{"formula": "TaMoGe2Si2", "case": "(100)-oriented slab, ~8 Å thick, indexed on the ordered crystal's axes, outermost Ge replaced by Pd", "xc": "GGA-PBE", "work function Φ [eV]": 4.5}
{"formula": "MnPS3", "case": "sheet", "xc": "GGA-PBEsol", "remark": "not the ground state", "work function Φ [eV]": 5.0}
{"formula": "Ba2IrO4", "sg": "I4/mmm, No. 139", "case": "(001) surface, 13.1 Å thick layer", "xc": "r²SCAN", "work function Φ [eV]": 2.1}
{"formula": "InNbSi2", "sg": "R3m, No. 160", "case": "(11-20) surface, 5.2 Å thick layer", "xc": "GGA-PBEsol", "work function Φ [eV]": 4.2}
{"formula": "WRuO4", "sg": "Cmmm, No. 65", "case": "(010) surface, 10.3 Å thick layer", "xc": "GGA-PBEsol", "work function Φ [eV]": 5.3}
{"formula": "Na3N", "sg": "P6/mmm, No. 191", "case": "(11-20) surface, 8.9 Å thick layer", "xc": "GGA-PBEsol", "work function Φ [eV]": 2.3}
{"formula": "TaNbAsP", "sg": "Imm2, No. 44", "case": "(100) surface, 8.4 Å thick layer", "xc": "GGA-PBE", "work function Φ [eV]": 4.6}
{"formula": "HfGa", "sg": "P-6m2", "case": "(11-20) surface, 6.2 Å film", "xc": "GGA-PBEsol", "work function Φ [eV]": 3.4}
{"formula": "LaCuAl3", "case": "(100)-oriented slab, thickness of about 8 Å, with substitution of the outermost Cu by Ni", "xc": "r2SCAN+rVV10", "work function Φ [eV]": 4.0}
{"formula": "LiNiP", "sg": "P4/nmm, No. 129", "case": "(100) surface, 5.6 Å thick layer", "xc": "GGA-PBE", "work function Φ [eV]": 4.2}
{"formula": "Ge3H", "case": "2D slab, outermost H replaced by F", "xc": "DFT-LDA", "work function Φ [eV]": 7.3}
{"formula": "AlCu", "case": "(11-20)-oriented slab, thickness of about 10 Å, with substitution of the outermost Al by In", "xc": "GGA-PBEsol", "work function Φ [eV]": 4.2}
{"formula": "NiIrGe", "sg": "P4/nmm, No. 129", "case": "(001) surface, 12.2 Å thick layer", "xc": "GGA-PBEsol", "work function Φ [eV]": 5.0}
{"formula": "SnMgTiTe4", "case": "2D slab", "xc": "r²SCAN", "remark": "doubtful", "work function Φ [eV]": 5.1}
{"formula": "TiTaCN", "sg": "R3m, No. 160", "case": "(11-20) surface, 6.1 Å thick layer", "xc": "GGA-PBE", "work function Φ [eV]": 3.9}
{"formula": "CoB", "case": "(010)-oriented slab, thickness of about 11 Å, with substitution of the outermost B by Al", "xc": "GGA-PBEsol", "work function Φ [eV]": 3.1}
{"formula": "NbP", "sg": "I41md", "case": "(110) surface, 3.5 Å film", "xc": "r²SCAN", "work function Φ [eV]": 4.2}
{"formula": "Ge2PbC3", "case": "In incorporated on the Ge sublattice (In_Ge) (4-fold site) in a sheet, doped with 12.5% indium, biaxially strained in-plane by +1.2%", "xc": "GGA-PBEsol", "remark": "doubtful", "work function Φ [eV]": 4.0}
{"formula": "fcc Co", "case": "(111) surface, 14.2 Å thick layer", "xc": "GGA-PBE", "work function Φ [eV]": 5.0, "lab value": "Co (fcc, Fm-3m): work function 5 eV"}
{"formula": "orthorhombic TiNiSi", "sg": "Pnma", "case": "(100) surface, 12.3 Å film", "xc": "GGA-PBE", "work function Φ [eV]": 4.7}
{"formula": "PdNb2S3Se3", "sg": "Cm, No. 8", "case": "2D slab, 2-layer", "xc": "rev-vdW-DF2", "remark": "doubtful", "work function Φ [eV]": 5.6}
{"formula": "C54 TiSi2", "sg": "Fddd", "case": "(100) surface, 3.6 Å film", "xc": "DFT-LDA", "work function Φ [eV]": 4.1, "lab value": "TiSi2 (Fddd): work function 4 eV"}
{"formula": "WC-type CrC", "sg": "P-6m2, No. 187", "case": "(11-20) surface, 4.0 Å thick layer", "xc": "optB88-vdW", "remark": "doubtful", "work function Φ [eV]": 4.4}
{"formula": "CuSnO2", "sg": "P4mm, No. 99", "case": "2D slab, 1L", "xc": "PBE+D3", "work function Φ [eV]": 4.8}